{"compound": "rutile SnO2", "space_group": "P42/mnm", "system": "Ge on Sn's site", "method": "DD-RSH-CAM", "remark": "the carriers may be the host's own; a charge may not be stable", "highest stable charge [e]": 2}
{"compound": "otherwise clean Si(001)-2×1 with in-plane strain ε∥ = −1.5%", "system": "reaction SiH2Cl* → SiH2* + Cl* (decomposition of an adsorbed fragment; the group's Cl moves to a surface Si atom that is three or more bonds from its site, and its Si atom bonds to a surface Si atom that is two bonds from its site) at the two atoms of one dimer (Si-SiH2Cl and Si-Cl), 2.29 nm² surface cell", "method": "transition-state theory on HSE06-D3(BJ)//r²SCAN+rVV10", "remark": "r2SCAN+rVV10 missed its lab check on barriers; a state with two lone dangling bonds may have a lower, spin-polarized form", "log10 of the rate constant of crossing the barrier in s⁻¹ (400 °C)": 7.6, "log10 of the rate constant of crossing the barrier in s⁻¹ (600 °C)": 8.5, "log10 of the rate constant of crossing the barrier in s⁻¹ (800 °C)": 9.1, "log10 of the rate constant of crossing the barrier in s⁻¹ (1000 °C)": 9.6}
{"compound": "gaseous (CF3CO)2O", "system": "name: trifluoroacetic anhydride", "method": "ωB97X-D3(BJ)", "shortest C-F bond length [Å]": 1.328, "longest C-F bond length [Å]": 1.340, "C-C bond length [Å]": 1.553, "shortest C-O bond length [Å]": 1.183, "longest C-O bond length [Å]": 1.376}
{"compound": "alpha-O2Te", "space_group": "P41212, No. 92", "system": "F_i, growth conditions chosen to minimise the dopant's formation energy, F chemical potential -2.67 eV referenced to the element", "method": "r²SCAN with HSE06 band edges", "remark": "a lower state may be missing; not checked against measurements", "formation energy with Fermi level at valence band top (charge +1) [eV]": 0.49, "formation energy with Fermi level at valence band top (charge -1) [eV]": 3.42, "formation energy with Fermi level in mid gap [eV]": 1.33}
{"compound": "a-InGaZnO (In:Ga:Zn = 2:1:3)", "system": "O atom (bonded to 2 Ga and 2 Zn; 2.80 Å from the defect) at interstitial H (charge +1; as a hydroxyl; nearest metals Zn at 2.3 Å, In at 2.3 Å, Zn at 2.4 Å, Ga at 2.7 Å and Zn at 3.0 Å)", "method": "HSE06 on r²SCAN geometries", "remark": "such values missed their lab check; a learned potential made the glass", "quadrupole coupling C_Q of ¹⁷O [MHz]": 2.41}
{"compound": "the gas-phase dissociation GaHEt⁻ → GaEt + H⁻", "method": "ωB97M-V//ωB97X-D3(BJ)", "remark": "not checked against measurements", "dissociation energy at 0 K [eV]": 1.94}
{"compound": "cleavage of the In–N bond by HBr in water for the InCl2(H2O)-NH2 cluster model of InN", "system": "pathway with the new ligand coordinating to the metal first, 3 additional explicit waters, preformed etchant complex at 1 mol/L", "method": "LC-ωPBE-D3(BJ)/SMD//B3LYP-D4", "remark": "this method missed its lab check; the change with temperature is unreliable; the metal has fewer neighbors than in many solids, so may react far more easily than its film; the metal may hold too few waters; ωB97M-V's barriers on metals are below measured ones", "log10 of the Eyring rate per bond in s⁻¹ (80 °C, 1 mol/L of preassociated etchant)": 5.0}
{"compound": "planar-constrained hexagonal h-ZnO with 16.7% of the cations replaced by Mg", "system": "in-plane lattice fixed to that of wurtzite (0001) at +2% biaxial strain, one Zn40Mg8O48 special quasirandom structure", "method": "DFT (LDA)", "remark": "not checked against measurements", "lattice constant a [Å]": 3.259, "lattice constant c [Å]": 4.596}